Calculated properties

- vanadium tantalum carbide VTaC₂ (P6̄m2, No. 187): PET-OMat-S (machine-learned potential) (remark: without LO-TO splitting) maximum zone-center phonon frequency (no LO-TO splitting) 723 1/cm